Sr3SiO5 (I4/mcm) / DFT-PBEsol / energy of formation -3.03 eV per atom
tetragonal Cs₂TeCl₄I₂ (I4/mmm) / DFT-r2SCAN / energy of formation -1.38 eV per atom
rhombohedral CsBrCl₂ (R3̄m) / DFT (LDA) / energy of formation -1.39 eV per atom
triclinic Na₂AgTlBr₂Cl₄ (P1) / DFT-r2SCAN / energy of formation -1.27 eV per atom
monoclinic Ga₂GeTe₄ (C2/m) / DFT-PBEsol / energy of formation -0.13 eV per atom
PtRh2Zn (Cmmm) / MS-PBEl (remark: doubtful: it includes the strain energy of another functional's geometry) / energy of formation -0.20 eV per atom
BiInO3 (Cm) / DFT-PBEsol / energy of formation -1.35 eV per atom
rhombohedral lithium strontium antimonide Li₄SrSb₂ (R3̄m) / BEEF-vdW / energy of formation -0.77 eV per atom
triclinic ordered InBr₂.₅Cl₀.₅ (P1) / rVV10 / energy of formation -1.12 eV per atom
monoclinic sodium lanthanum titanium oxide NaLaTi₂O₆ (C2/m) / DFT-PBEsol / energy of formation -3.04 eV per atom
tetragonal Sr₃Sc₂Cu₂O₅Se₂ (I4/mmm) / vdW-DF-C09 (remark: doubtful: it includes the strain energy of another functional's geometry) / energy of formation -2.67 eV per atom
tetragonal barium platinum oxide Ba₃PtO₄ (I4/mmm) / DFT-r2SCAN / energy of formation -2.29 eV per atom
orthorhombic Li₄CuPBrCl (Imm2) / DFT-PBEsol / energy of formation -0.99 eV per atom
rhombohedral Ba-Pt-Zn-In compound BaPtZnIn (R3m) / r2SCAN+SOC / energy of formation -0.63 eV per atom
rhombohedral Y-Ni-Ga compound YNiGa₂ (R3̄m) / r2SCAN+rVV10 (remark: doubtful: it includes the strain energy of another functional's geometry) / energy of formation -0.64 eV per atom
hexagonal yttrium silver phosphide YAgP (P6̄m2) / DFT-HSE06 / energy of formation -0.83 eV per atom
orthorhombic Ir-Rh-Ag compound Ir₂RhAg (Pmm2) / RPA@r2SCAN / energy of formation 0.25 eV per atom
Zn2Mg2SeTe3 (R3m) / r2SCAN+D3(BJ) (remark: doubtful: it includes the strain energy of another functional's geometry) / energy of formation -0.86 eV per atom
SrAuAg (P-6m2) / mBEEF (remark: doubtful: it includes the strain energy of another functional's geometry) / energy of formation -0.64 eV per atom
triclinic Zr₃CuAu₂Ga₃Sn₃ (P1̄) / MACE-MPA-0 (machine-learned potential) / energy of formation -0.41 eV per atom
monoclinic gold cadmium gallium telluride AuCdGaTe₃ (Cm) / DFT-r2SCAN / energy of formation -0.34 eV per atom
orthorhombic ordered LaZnAs₀.₇₅P₀.₂₅ (Imm2) / DFT-PBEsol / energy of formation -0.88 eV per atom
rhombohedral SrMg₂Sb₂O₈ (R3̄) / DFT-PBEsol / energy of formation -1.98 eV per atom
In2Sc3P5 (C2/m) / DFT-PBEsol / energy of formation -0.83 eV per atom